According to SevenNet-l3i5 (machine-learned potential), RuCu4Ni [Amm2] has a ΔE_f of 0.13 eV per atom.

According to optB88-vdW, Na2CdZnF6 [Fm-3m] has a ΔE_f of -2.55 eV per atom.

According to DFT-PBEsol, neptunium diantimonide [No. 64] has a ΔE_f of -0.11 eV per atom.

At the BLYP level, Y2AuCd [No. 225] shows a ΔE_f of -0.62 eV per atom.

According to mBEEF, Ba2Pd4Zn3Ga [No. 115] (remark: doubtful: it includes the strain energy of another functional's geometry) has a ΔE_f of -0.62 eV per atom.

At the DFT-HSE06 level, Ti2FeN [No. 166] shows a ΔE_f of -0.95 eV per atom.

According to DFT-r2SCAN, YCuTe2 [C2/m] has a ΔE_f of -1.08 eV per atom.

At the r2SCAN+D3(BJ) level, AgNCO [No. 11] shows a ΔE_f of -0.31 eV per atom. As measured, it has a formation enthalpy of -21.2 kcal/mol (cyanate, single crystal).

At the rVV10 level, Sn3Ge [I-42d] (remark: doubtful: it includes the strain energy of another functional's geometry) shows a ΔE_f of 0.11 eV per atom.

According to DFT-r2SCAN, Zr2VCo2Cu [No. 11] has a ΔE_f of -0.15 eV per atom.

At the DFT-PBEsol level, Fe8Rh3Pt2Ni3 [No. 38] shows a ΔE_f of -0.04 eV per atom.

At the DFT-HSE06 level, Sc6HfZrO2 [Cm] shows a ΔE_f of -1.21 eV per atom.